Computed values

Within LAK on r2SCAN geometries, 4H-SiC (P63mc) with N on 1.56% of the C sites (7.6×10²⁰ cm⁻³) (periodic array of neutral dopants, site beside 4 Si (quasi-cubic), at the undoped r2SCAN lattice, site symmetry 3m, no spin-orbit coupling) (remark: the same calculation in HSE06 missed its lab check; another form is close in energy, and other methods may prefer it) is found to have an optical effective mass for E ∥ c (pure host, rigid bands, equal electron count) of 0.566 m_e and an optical effective mass perpendicular to the c axis (undoped host, rigid bands, same electron concentration) of 0.388 m_e.